First-principles data

hexagonal lanthana (P-3m1, #164), N-for-O substitution neighboring a missing O atom, charge 0, spin 1/2, on the O site with 6 La at a mean 2.73 Å and the O site with 4 La at a mean 2.39 Å, about Cs symmetry, nucleus: La with 7 O at 2.35 to 2.75 Å, 3.82 Å from the atom with the most spin, mean of 2 alike by r2SCAN on HSE06 geometries (remark: the isotropic part lacks core polarization) => isotropic HFCC for lanthanum-139 11.0 MHz, ¹³⁹La dipolar hyperfine term A_dip (A∥ = A_iso + 2A_dip) 0.17 MHz